DFT results

Q: What does r²SCAN-D4//ωB97X-D3(BJ) give for the gas-phase dissociative electron attachment e⁻ + SbH2Me → SbHMe⁻ + H (remark: not checked against measurements)?
A: The thermochemical threshold energy at 0 K is 1.73 eV.

Task: estimate the CCSD(T)//ωB97X-D3(BJ) result for the gas-phase dissociative electron attachment e⁻ + SnH3(SiMe3) → SnH2(SiMe3)⁻ + H (remark: not checked against measurements).
Answer: thermochemical threshold energy at 0 K 1.20 eV

Q: What does PBE0-D3(BJ)//ωB97X-D3(BJ) give for the gas-phase dissociative ionization e⁻ + Me2S2 → CH3SS⁺ + CH3 + 2 e⁻ (parent molecule: dimethyl disulfide) (remark: not checked against measurements)?
A: The thermochemical threshold energy at 0 K is 11.14 eV.

Task: estimate the B2GP-PLYP-D3(BJ)//ωB97X-D3(BJ) result for the gas-phase dissociative electron attachment e⁻ + CH2=CMeCOOMe → CH3C(CH2)C(O)OCH2⁻ + H (parent molecule: methyl methacrylate) (remark: not checked against measurements).
Answer: thermochemical threshold energy at 0 K 3.55 eV

Q: What does CCSD(T)//ωB97X-D3(BJ) give for the gas-phase dissociative ionization e⁻ + CF3OCF3 → CF3O⁺ (much stretched) + CF3 + 2 e⁻ (parent molecule: bis(trifluoromethyl) ether) (remark: DFT may falsely share the charge between the ion's pieces)?
A: The thermochemical threshold energy at 0 K is 17.41 eV.

Q: What does ωB97M-V//ωB97X-D3(BJ) give for the gas-phase electron-impact dissociative ionization e + SbO(OH)₂ → Sb(OH)₂⁺ + O + 2e (remark: not checked against measurements)?
A: The thermochemical threshold energy at 0 K is 10.65 eV.

Task: estimate the PBE0-D3(BJ)//ωB97X-D3(BJ) result for the gas-phase ion-pair formation e⁻ + Me-amd → CH3NCNCH3⁺ + CH3⁻ + e⁻ (parent molecule: the neutral radical of the N,N'-dimethylacetamidinato ligand) (remark: not checked against measurements).
Answer: thermochemical threshold energy at 0 K 9.81 eV

Task: estimate the PBE0-D3(BJ)//ωB97X-D3(BJ) result for the gas-phase electron-impact dissociative ionization TeHI + e⁻ → H⁺ + TeI + 2e⁻ (remark: not checked against measurements).
Answer: thermochemical threshold energy at 0 K 16.07 eV

Task: estimate the CCSD(T)//ωB97X-D3(BJ) result for the gas-phase ion-pair formation e⁻ + CF3C≡CH → CF2CCH⁺ + F⁻ + e⁻ (parent molecule: 3,3,3-trifluoropropyne) (remark: not checked against measurements).
Answer: thermochemical threshold energy at 0 K 9.87 eV

Q: What does B2GP-PLYP-D3(BJ)//ωB97X-D3(BJ) give for the gas-phase dissociative ionization e⁻ + i-C3F7OCH3 → CF3CF(O)CF3⁺ (rearranged) + CH3 + 2 e⁻ (parent molecule: heptafluoroisopropyl methyl ether) (remark: this method's mean absolute error is over its lab check's limit)?
A: The thermochemical threshold energy at 0 K is 11.60 eV.

Task: estimate the r²SCAN-D4//ωB97X-D3(BJ) result for the gas-phase dissociative electron attachment e⁻ + IrH(chd) → Ir(chd)⁻ + H (chd: 1,3-cyclohexadiene) (remark: not checked against measurements).
Answer: thermochemical threshold energy at 0 K 2.99 eV

Task: estimate the CCSD(T)//ωB97X-D3(BJ) result for electron-impact dissociative attachment of CF₃CHF gas forming C₂HF₃ and F⁻ (parent molecule: 1,2,2,2-tetrafluoroethyl radical) (remark: not checked against measurements).
Answer: thermochemical threshold energy at 0 K -0.49 eV

Q: What does ωB97M-V//ωB97X-D3(BJ) give for the gas-phase dissociative electron attachment e⁻ + SiF(OEt) → SiF + OEt⁻ (remark: not checked against measurements)?
A: The thermochemical threshold energy at 0 K is 3.43 eV.

Task: estimate the r²SCAN-D4//ωB97X-D3(BJ) result for the gas-phase dissociative electron attachment e⁻ + MoCp(allyl)(CO) → Mo(allyl)(CO)⁻ + Cp (remark: not checked against measurements; a ground state's spin is unsure).
Answer: thermochemical threshold energy at 0 K 3.29 eV

Q: What does r²SCAN-D4//ωB97X-D3(BJ) give for gas-phase dissociative attachment (e + BH(OH₂) → H₂O + BH⁻) (remark: not checked against measurements; a structure keeps a stray imaginary mode; the neutral has a lower form)?
A: The thermochemical threshold energy at 0 K is 0.01 eV.

Task: estimate the CCSD(T)//ωB97X-D3(BJ) result for the dipolar dissociation (DD) channel e⁻ + CdF₂ → F⁻ + [CdF]⁺ + e⁻ (gas phase) (remark: not checked against measurements).
Answer: thermochemical threshold energy at 0 K 10.12 eV

Task: estimate the CCSD(T)//ωB97X-D3(BJ) result for the gas-phase dissociative ionization e⁻ + PH2(SiMe3) → PH(SiMe3)⁺ (rearranged) + H + 2 e⁻ (remark: not checked against measurements).
Answer: thermochemical threshold energy at 0 K 10.72 eV

Q: What does B2GP-PLYP-D3(BJ)//ωB97X-D3(BJ) give for the gas-phase electron-impact dissociative ionization NiFCl + e⁻ → Cl⁺ + NiF + 2e⁻ (remark: not checked against measurements)?
A: The thermochemical threshold energy at 0 K is 16.61 eV.

Q: What does B2GP-PLYP-D3(BJ)//ωB97X-D3(BJ) give for the gas-phase DEA pathway from RhH(OAc)₂ to the fragment anion OAc⁻ and its neutral counterpart RhH(OAc) (remark: not checked against measurements)?
A: The thermochemical threshold energy at 0 K is 0.98 eV.

Q: What does B2GP-PLYP-D3(BJ)//ωB97X-D3(BJ) give for the gas-phase ion-pair formation e⁻ + ZnEt(NCO) → ZnEt⁺ + NCO⁻ + e⁻ (remark: not checked against measurements)?
A: The thermochemical threshold energy at 0 K is 8.00 eV.

Task: estimate the CCSD(T)//ωB97X-D3(BJ) result for the reaction V(OH)₄(g) + e⁻ → V(OH)₃⁺(g) + OH⁻(g) + e⁻ (remark: not checked against measurements; some of this molecule's thresholds have a large triples correction).
Answer: thermochemical threshold energy at 0 K 9.74 eV

Task: estimate the ωB97M-V//ωB97X-D3(BJ) result for the dipolar dissociation (DD) channel e⁻ + CHF₂I → F⁻ + [CHFI]⁺ + e⁻ (gas phase) (remark: not checked against measurements).
Answer: thermochemical threshold energy at 0 K 9.73 eV

Task: estimate the r²SCAN-D4//ωB97X-D3(BJ) result for the gas-phase dissociative electron attachment e⁻ + GeMe2F2 → GeMe2F + F⁻ (remark: not checked against measurements).
Answer: thermochemical threshold energy at 0 K 2.36 eV

Task: estimate the PBE0-D3(BJ)//ωB97X-D3(BJ) result for the CF₃C(O)CF₂⁻ + F dissociation channel of electron attachment to an isolated (CF₃)₂CO molecule (parent molecule: hexafluoroacetone) (remark: not checked against measurements).
Answer: thermochemical threshold energy at 0 K 2.25 eV